formula  space group  functional  shortest Fe–O bond length [angstrom]  shortest Pd–O bond length [angstrom]  shortest Na–O bond length [angstrom]
Na$_3$Fe$_2$PdO$_6$  C2/m  r²SCAN+U  2.02  2.06  2.26